SmMoO4F in No. 14
functional: hybrid DFT (HSE06)
remark: 4f levels left out
calculated least direct gap: 5.44 eV

Ho5Os4Ge10 in No. 127
functional: DFT (r2SCAN)
states at the Fermi level: 0.51 per eV per atom